Simulation summary

Q: What does GGA-PBEsol give for HfTi4Mn [C2/m] (-2.4% biaxial strain in the (001) plane)?
A: The lowest q = 0 optical phonon frequency ν_opt (minus sign if imaginary) is 107.9 cm^-1.

Q: What does GGA-PBEsol give for HfN₂Ti [Pmma, no. 51]?
A: The lowest q = 0 optical phonon frequency ν_opt (minus sign if imaginary) is 157.5 cm^-1, the electron-phonon interaction constant lambda is 0.414 and the electron mean free path at 300 K is 6.862 nm.

Q: What does r2SCAN meta-GGA give for CoCu₁₀Pt [C2/m, no. 12] (P = 6 GPa)?
A: The lowest q = 0 optical phonon frequency ν_opt (minus sign if imaginary) is 101.3 cm^-1.

Task: estimate the SevenNet-0 (machine-learned potential) result for NbVW [P3̄m1, no. 164] (shear strain of +3.6% between the [0001] and [11̄00] directions).
Answer: lowest q = 0 optical phonon frequency ν_opt (minus sign if imaginary) 75.27 cm^-1

Q: What does GGA-PBEsol give for C₅Nb₂TiW₂ [P3m1, no. 156]?
A: The lowest q = 0 optical phonon frequency ν_opt (minus sign if imaginary) is 51.63 cm^-1.

Q: What does r2SCAN+D3(BJ)-ATM give for Cs₂LuS₄Y [P3̄m1, no. 164] (lattice fixed to that of Cs₂LaLuS₄)?
A: The lowest q = 0 optical phonon frequency ν_opt (minus sign if imaginary) is 36.21 cm^-1, the mean high-frequency relative permittivity is 4.518, the n∞ (orientational average) is 2.126 and the optical birefringence (extraordinary minus ordinary) is -0.136.

Q: What does MACE-MPA-0+D3(BJ) (machine-learned potential) give for AsBiSe₃ [R3m, no. 160]?
A: The lowest q = 0 optical phonon frequency ν_opt (minus sign if imaginary) is 54.10 cm^-1.

Q: What does HSE06 hybrid DFT give for Ba₂NiSi₃ [Pmm2, no. 25]?
A: The lowest q = 0 optical phonon frequency ν_opt (minus sign if imaginary) is 70.77 cm^-1.